gas-phase dissociation P(OMe)2 → P(OMe) + OCH3 / PBE0-D3(BJ)//ωB97X-D3(BJ) (remark: not checked against measurements) / bond strength (BDE, 0 K): 3.43 eV
reaction MoH2Cp2* + O* → MoH2(Cp)* + cyclo[CH(O)CHCHCHCH]* on Mo(321) / RPBE//rev-vdW-DF2 (remark: only an estimate, as no saddle converged) / barrier height from the separately adsorbed reactants: 2.63 eV
isolated Cu adatom at an W-alloyed B-type step edge on Cu(111) (W in alternate edge sites) / transition-state theory on r2SCAN+rVV10 with PBEsol's prefactor (remark: this method missed its lab check on barriers; the added element's arrangement is assumed; only a scale, as the barrier is under 3 kT) / per-path rate constant for adatom hopping on the terrace at 25 °C: 2.9e+11 s⁻¹ / per-path rate constant for adatom hopping on the terrace at 100 °C: 4.3e+11 s⁻¹ / per-path rate constant for adatom hopping on the terrace at 250 °C: 6.7e+11 s⁻¹ / per-path rate constant for adatom hopping on the terrace at 400 °C: 8.5e+11 s⁻¹
OH-terminated SiO₂(101) (α-cristobalite, single silanols, 4.9 OH nm⁻²), etch step (*O)2SnF2 + HF(g) + H2O(g) → (*O)SnF3···*OH + H2O(g) (HF adding across the Sn-O back bond, with H2O as the proton's relay; once the site has reacted with 1 HF; Sn in place of the reacting Si atom; the site also has a dative bond to *OH), 1.63 nm² cell / r2SCAN+rVV10 (remark: the saddle covers only a later part of the step) / zero-point correction to the activation barrier (from the start of the path): -0.06 eV / ZPE correction to ETS (referenced to the separated reactants): 0.13 eV
SiC (P6₃mc), S on C's site at the C core of the basal 30° Shockley partial, 4H polytype, Burgers vector 1/3⟨1-100⟩, line along ⟨11-20⟩, glide plane (0001), core structure: glide set, with its core atoms paired along the line, one defect per 12.3 Å of line / HSE06 on r2SCAN geometries (remark: not checked against measurements) / lowest-formation-energy charge state in the dislocation core, EF at midgap: 0.00 e / thermodynamically stable defect charge state in bulk, midgap Fermi level: 2 e / charge transition level ε(+2/+1) at the dislocation core, relative to the bulk VBM: 0.71 eV / charge transition level ε(+1/0) at the dislocation core, relative to the bulk VBM: 1.30 eV / charge transition level ε(+2/+1) in the bulk, relative to the VBM: 2.59 eV / charge transition level ε(+1/0) in the bulk, relative to the VBM: 2.80 eV
monoclinic HfO₂, Sr atom occupying a Hf lattice site / DD-RSH-CAM / (2+/+) charge transition level above the VBM: 0.66 eV / (2+/+) charge transition level below the CBM: 6.12 eV / (+/0) charge transition level above the VBM: 1.38 eV / (+/0) charge transition level below the CBM: 5.40 eV / (0/2-) charge transition level above the VBM: 1.95 eV / (0/2-) charge transition level below the CBM: 4.84 eV
reaction Sc(Me-amd)Cp2* → Sc(CH3NC(CH3)NCH2)Cp2* + H* on Al/Sc-terminated Al3Sc(111), Me-amd: N,N'-dimethylacetamidinate / harmonic transition-state theory on RPBE//rev-vdW-DF2 / log10 of the reverse rate coefficient in s⁻¹ per surface site at 300 °C, for unit coverages of the reacting species: 4.5 / log10 of the reaction probability per gas-surface collision at 300 °C: -17.8
the gas-phase oxidative addition RhCl(PF3) + CH3CH2I → Rh(C2H5)ClI(PF3) / r2SCAN-D4//ωB97X-D3(BJ) (remark: the same calculation in ωB97M-V missed its lab check on activation energies; backside and radical paths weren't searched) / H(TS) − H(separated reactants) at 298 K on the singlet (S = 0) surface: -82.4 kJ mol⁻¹
clean c-TaN(100) with a distorted structure, intact adsorbed iPrOH, coverage 0.65 per nm² / r2SCAN on r2SCAN+rVV10 geometries (remark: the thin slab distorts; the surface is metastable, as it has a lower form) / work function (WF) of the surface with the adsorbed species: 2.74 eV
Si (Fd-3m), ordered alloy with As on 1 of 8 Si sites, neutral Si7As cell of symmetry P-43m, in shear on (111) along [11-2], other stresses relaxed / r²SCAN (remark: on a k-mesh that may miss the band edges) / computed E_LUMO − E_HOMO (shear strain = 0%, zero if carrier-doped by the guest): 0.00 eV / computed E_LUMO − E_HOMO (shear strain = 1.4%, zero if carrier-doped by the guest): 0.00 eV / computed E_LUMO − E_HOMO (shear strain = 3.5%, zero if carrier-doped by the guest): 0.00 eV / computed E_LUMO − E_HOMO (shear strain = 7%, zero if carrier-doped by the guest): 0.00 eV / computed E_LUMO − E_HOMO (shear strain = 10.5%, zero if carrier-doped by the guest): 0.00 eV / computed E_LUMO − E_HOMO (shear strain = 14%, zero if carrier-doped by the guest): 0.00 eV
free-standing (101) slab of polar orthorhombic (Pca21) Hf₀.₅Zr₀.₅O₂ with 8 cation layers, polar axis c, Hf and Zr in alternate planes, with 1 × (NH2⁻ added on the positive face and H⁺ added on the negative face) per 37 Å² cell / HSE06 on r2SCAN+rVV10 geometries (remark: not checked against measurements; sensitive to the arrangement of H; the k-mesh can miss a band edge) / electron affinity from the bulk CBM at the positive polar surface: 1.60 eV / EA (bulk band edge, negative polar face): 1.09 eV
H atom transfer from adsorbed CH₃CHCH₂ to the Si-terminated CoSi₂(111) surface, leaving CH₃CHCH* / rev-vdW-DF2 (remark: not checked against measurements) / reaction energy with each species adsorbed separately: -0.34 eV
V_O near an interface of Hf₀.₅Zr₀.₅O₂/SiO₂/Si(001), 3.7 Å into the amorphous Hf0.5Zr0.5O2 from interface 3, the second interface of SiO2 with Hf0.5Zr0.5O2, at a site bonded to 2 Hf + 1 Zr, Fermi level at the VBM of Si, against O2 molecules / r²SCAN (remark: one site in one model; not converged with the cell's size; not checked against measurements) / E_f (q = +1): 6.08 eV
amorphous Si2N2O with 1.7 NH2, 3.4 OH and 3.4 NH per nm², band of the O-H stretch of OH bonded to Si (the lower in wavenumber of 2 such; one mode per cell), 1.2 nm² cell / GGA-PBEsol (remark: not checked against measurements; one small patch, and a learned potential made the glass) / out-of-plane IR intensity per cell: 13 km/mol
hexagonal GaN, P atom occupying a N lattice site next to a Ge atom occupying a Ga lattice site, charge +1, atom: N with 1 Ge at 1.88 Å and 3 Ga at 1.96 to 2.00 Å, 1.9 Å from the defect / HSE06 ΔSCF on r2SCAN geometries (remark: such values missed their lab check) / EB(N 1s) − EB(N 1s, perfect crystal): 0.92 eV
baddeleyite (ZrO₂), B interstitial defect / HSE (remark: a lower state may be missing; the host's gap may be too narrow; this method missed its lab check) / (3+/+) charge transition level above the VBM: 4.02 eV / (3+/+) charge transition level below the CBM: 1.25 eV / (+/-) charge transition level above the VBM: 4.80 eV / (+/-) charge transition level below the CBM: 0.47 eV